Simulation summary

formula & space group & system & functional & remark & result \\
\hline
Ir2ZrSi & Cmcm & (100) surface, slab: large & RPBE & - & H adsorption energy (RPBE) -0.61 eV; ΔE_ads(OH) at the RPBE level -1.434 eV; ΔE_H* − ΔE_OH* from RPBE 0.82 eV \\
Mg2HfIn3(001) & P4/mmm & - & RPBE & - & H adsorption energy (RPBE) -0.43 eV; O adsorption energy (RPBE) -1.92 eV; hydrogen adsorption energy minus oxygen adsorption energy calculated with the RPBE functional 1.49 eV \\
Heusler Co2TiAl(110) & - & - & RPBE & - & H adsorption energy (RPBE) -0.799 eV \\
L10 FeNi(101) & P4/mmm & slab: large & RPBE & - & H adsorption energy (RPBE) -0.48 eV; S adsorption energy (RPBE) -1.766 eV; hydrogen adsorption energy minus sulfur adsorption energy calculated with the RPBE functional 1.28 eV \\
Sc2NbNi9(113) & P4/mmm & slab: large & RPBE & - & H adsorption energy (RPBE) -0.782 eV \\
Fe3Al2Ge & P63/mmc & (10-12) surface & RPBE & - & H adsorption energy (RPBE) -0.528 eV \\
Zr5N2 & C2/c & - & RPBE & - & H adsorption energy (RPBE) -1.065 eV \\
TbRhSn(11-21) & P-62m & - & RPBE & - & H adsorption energy (RPBE) -0.36 eV; ΔE_ads(CO) at the RPBE level -1.485 eV; ΔE_H* − ΔE_CO* from RPBE 1.13 eV \\
BaPtAuSn2 & P4/nmm & - & RPBE & - & H adsorption energy (RPBE) -0.02 eV \\
CsTl3Bi2(201) & C2/m & - & RPBE & relaxed again to a c axis 8% longer than its try's & H adsorption energy (RPBE) 0.35 eV \\
PuPd7(111) & Fm-3m & - & RPBE & - & H adsorption energy (RPBE) -0.46 eV; O adsorption energy (RPBE) 0.20 eV; hydrogen adsorption energy minus oxygen adsorption energy calculated with the RPBE functional -0.65 eV \\
gupeiite (triiron silicide) & - & (110)-oriented surface, slab: large & RPBE & - & H adsorption energy (RPBE) -0.71 eV; ΔE_ads(CH3) at the RPBE level 0.46 eV; ΔE_H* − ΔE_CH3* from RPBE -1.17 eV \\
Ti2GeSi(012) & P2_1/m & - & RPBE & - & H adsorption energy (RPBE) -0.06 eV; S adsorption energy (RPBE) -1.57 eV; hydrogen adsorption energy minus sulfur adsorption energy calculated with the RPBE functional 1.51 eV \\
FeC3O3S(001) & P-1 & - & RPBE & - & H adsorption energy (RPBE) 0.58 eV \\
Ti5NbC3(100) & C2/m & - & RPBE & - & H adsorption energy (RPBE) -1.22 eV; N adsorption energy (RPBE) -2.24 eV; hydrogen adsorption energy minus nitrogen adsorption energy calculated with the RPBE functional 1.018 eV \\
WRu3Si2(103) & P4/mmm & - & RPBE & - & H adsorption energy (RPBE) -0.85 eV; ΔE_ads(CO) at the RPBE level -1.653 eV; ΔE_H* − ΔE_CO* from RPBE 0.80 eV \\
PtGa(100) & P2_13 & - & RPBE & - & H adsorption energy (RPBE) -0.10 eV; S adsorption energy (RPBE) -0.529 eV; hydrogen adsorption energy minus sulfur adsorption energy calculated with the RPBE functional 0.43 eV \\
MgPtIn(111) & F-43m & - & RPBE & - & H adsorption energy (RPBE) -0.23 eV; ΔE_ads(OH) at the RPBE level -0.56 eV; ΔE_H* − ΔE_OH* from RPBE 0.33 eV \\
Sc3Ni7Si4 & C2/m & - & RPBE & - & H adsorption energy (RPBE) -0.55 eV \\
L12 UIr3(111) & - & - & RPBE & - & H adsorption energy (RPBE) -0.46 eV; S adsorption energy (RPBE) -2.027 eV; hydrogen adsorption energy minus sulfur adsorption energy calculated with the RPBE functional 1.56 eV \\
LaMg2Pd & Cmcm & (010) surface & RPBE & - & H adsorption energy (RPBE) -0.66 eV; ΔE_ads(CO) at the RPBE level -1.35 eV; ΔE_H* − ΔE_CO* from RPBE 0.69 eV \\
MnFe5Al4 & C2/m & (31-1) surface, slab: large & RPBE & - & H adsorption energy (RPBE) -0.76 eV; S adsorption energy (RPBE) -1.89 eV; hydrogen adsorption energy minus sulfur adsorption energy calculated with the RPBE functional 1.13 eV \\
CuGe2As3 & Cc & - & RPBE & relaxed again to a volume 9% larger than its try's & H adsorption energy (RPBE) -0.42 eV \\
Ni2TaGa & Fm-3m & (110) surface & RPBE & - & H adsorption energy (RPBE) -0.66 eV; O adsorption energy (RPBE) -1.71 eV; hydrogen adsorption energy minus oxygen adsorption energy calculated with the RPBE functional 1.05 eV \\